We ran RPBE//r2SCAN+rVV10 on the reaction AsH3(g) → AsH2* + H* (dissociative adsorption) at two neighbouring atoms of a step's edge (bare Si and bare Si) on otherwise H-covered Si(001)-2×1 with unrebonded SB steps (4.73 nm² cell) (remark: r2SCAN+rVV10 missed its lab check on barriers; a spin crossing wasn't calculated) and found that its activation energy from the adsorbed state is 0.05 eV, its apparent activation energy (TS relative to the separated reactants) is -0.01 eV and its barrier for the reverse reaction is 1.94 eV.

When the reaction O-H* + O-HfBr3* → (O)2HfBr2* + HBr (later ligand exchange; following O-H* + HfBr4 → O-HfBr3* + HBr; the grafted Hf is bonded to one O and one OH of the surface) on amorphous SiO2 with 4.1 OH per nm² (1.45 nm² cell) is calculated with HSE06-D3(BJ)//r2SCAN+rVV10 (remark: r2SCAN+rVV10 missed its lab check on barriers; one patch of a glass that a learned potential made), the Ea is 0.67 eV, the reverse reaction barrier relative to the adsorbed product state is 0.24 eV and the overall kinetic barrier for reaction and desorption (largest cumulative climb between any state and a later one) is 0.88 eV.